Simulation summary

We ran ωB97M-V/SMD//B3LYP-D4 on Zr(OH)3-OZr(OH)3 + HF + H3O⁺ (aq), TS3 of Zr-O cleavage, ZrO2 cluster model (3 further explicit waters, etchant at 1 mol/L, its parts already together, a path on which the metal first binds the new group; at this point: Zr-O breaks) and found that its Wiberg bond index of the Zr–O bond to the leaving group is 0.05, its IAO partial charge of the central Zr is 1.85 e and its IAO atomic charge on the departing O atom is -0.81 e. When the second transition state in the aqueous cleavage of the Zr-O bond of Zr(OSiH3)2(OH)-OSiH3 (a cluster model of a silicate of Zr) by HF with H3O⁺ (3 further explicit waters, etchant at 1 mol/L, its parts already together, a path on which the metal first binds the new group; at this point: 2 H transfers) is calculated with ωB97M-V/SMD//B3LYP-D4, the Wiberg bond index of the Zr–O bond to the leaving group is 0.78, the IAO partial charge of the central Zr is 1.75 e and the IAO atomic charge on the departing O atom is -0.95 e. We ran ωB97M-V/SMD//B3LYP-D4 on the transition state in the aqueous cleavage of the Zr-O bond of ZrF3-OSi(OH)3 (a cluster model of a silicate of Zr) by OH⁻ (3 further explicit waters, etchant at 1 mol/L, hydrolysis; at this point: Zr-O breaks) and found that its Wiberg bond index of the Zr–O bond to the leaving group is 0.05, its IAO partial charge of the central Zr is 1.87 e and its IAO atomic charge on the departing O atom is -0.93 e. We ran ωB97M-V/SMD//B3LYP-D4 on the transition state in the aqueous cleavage of the Zr-O bond of ZrF3-OSi(OH)3 (a cluster model of a silicate of Zr) by acid hydrolysis with H3O⁺ (3 further explicit waters, etchant at 1 mol/L, hydrolysis; at this point: Zr-O breaks) and found that its Wiberg bond index of the Zr–O bond to the leaving group is 0.14, its IAO partial charge of the central Zr is 1.87 e and its IAO atomic charge on the departing O atom is -0.87 e. We ran ωB97M-V/SMD//B3LYP-D4 on the first intermediate in the aqueous cleavage of the Zr-O bond of Zr(OH)3-OZr(OH)3 (a cluster model of ZrO2) by HF2⁻ (6 further explicit waters, etchant at 1 mol/L, a path on which the metal first binds the new group; at this point: with the bond whole and a new group other than water on the metal) and found that its Wiberg bond index of the Zr–O bond to the leaving group is 0.48, its IAO partial charge of the central Zr is 1.76 e, its IAO atomic charge on the departing O atom is -0.82 e and its Wiberg bond index of the newly formed Zr–F bond is 0.54. When the first intermediate in the aqueous cleavage of the Zr-O bond of ZrF3-OSi(OH)3 (a cluster model of a silicate of Zr) by HF2⁻ (3 further explicit waters, etchant at 1 mol/L, a path on which the metal first binds the new group; at this point: with the bond whole and a new group other than water on the metal) is calculated with ωB97M-V/SMD//B3LYP-D4, the Wiberg bond index of the Zr–O bond to the leaving group is 0.70, the IAO partial charge of the central Zr is 1.85 e and the IAO atomic charge on the departing O atom is -0.98 e. When TS2 (aqueous Zr–O cleavage by HF2⁻, Zr(OH)3-OZr(OH)3 cluster model of ZrO2) (3 further explicit waters, etchant at 1 mol/L, a path on which the metal first binds the new group; at this point: Zr-F forms) is calculated with ωB97M-V/SMD//B3LYP-D4, the Wiberg bond index of the Zr–O bond to the leaving group is 0.43 and the bond order (Wiberg) of the nascent Zr–F bond is 0.11.